Computed values

Formula, Space group, Case, Theory, Remark, Energy relative to the C2/m order [meV/atom]
FePt3Ni2, P1, Cm atomic arrangement, SevenNet-l3i5 (machine-learned potential), -, -26.50
Ag2BiGaSe4, P1, P1 atomic arrangement, WC, doubtful: it includes the strain energy of another functional's geometry, 2.732
ordered Sn0.25Ge0.75P, Pm, -, r²SCAN+D3(BJ), -, 4.572
Cd5S2Se2Te, P1, -, HSE06, doubtful: it includes the strain energy of another functional's geometry, -4.830
Sc2InGa2N5, P-1, P-1 atomic arrangement with 56% mixed pairs, PBEsol, -, -1.038
SrCaSe4, Imma, -, HSE06, doubtful: it includes the strain energy of another functional's geometry, -1.756
MnFeCo3Ni3, Cmmm, -, r2SCAN, doubtful: it includes the strain energy of another functional's geometry, 1.884
V10NbW, P2/m, -, HSEsol, doubtful: it includes the strain energy of another functional's geometry, -3.261
WSeTe, Cm, -, SOGGA11, doubtful: it includes the strain energy of another functional's geometry, 57.20
VMoB3, Amm2, Amm2 atomic arrangement with 39% mixed pairs, HSE12s, doubtful: it includes the strain energy of another functional's geometry, 19.79
Sc2IrNi2Pt, P-1, -, PET-OMat-S (machine-learned potential), -, -0.055
HfSnSe4, P-1, P-1 atomic arrangement with 50% mixed pairs, SG4, doubtful: it includes the strain energy of another functional's geometry, -16.92
BaY2Se3, P-3m1, P3m1 order with 33% unlike pairs, LDA, doubtful: it includes the strain energy of another functional's geometry, 0.077
Hf2ZrSnS8, P-1, P-1 atomic arrangement, HSE06+D3(BJ), doubtful: it includes the strain energy of another functional's geometry, 2.654
Li2SnI4, P-1, P-1 atomic arrangement, HSE06, doubtful: it includes the strain energy of another functional's geometry, -1.337
Zr2VCo2Cu, P2_1/m, -, HSE06, doubtful: it includes the strain energy of another functional's geometry, -30.12
Hf3PtSe8, P1, P1 order, r²SCAN0, doubtful: it includes the strain energy of another functional's geometry, 32.59
CdClI, Cm, Cm order with 50% unlike pairs, HSE06+D3, -, 32.13
PtSnSe3, P-1, P-1 atomic arrangement, MACE-MPA-0 (machine-learned potential), doubtful: it includes the strain energy of another functional's geometry, 5.100
ZrSeTe, P2_1/m, -, LDA, doubtful: it includes the strain energy of another functional's geometry, 6.847
Cs2NaLi2Br5, P1, Cm atomic arrangement, CAM-B3LYP, doubtful: it includes the strain energy of another functional's geometry, 36.84
RuTeCl, P-1, P-1 atomic arrangement with 54% mixed pairs, r²SCAN+rVV10, doubtful: two programs disagree under rev-vdW-DF2, -17.11
W2Rh2CoAl5, P1, Cm atomic arrangement, PET-OMat-S (machine-learned potential), -, 4.523
ordered PbS0.5Te0.5, P2/m, -, r2SCAN, -, 51.31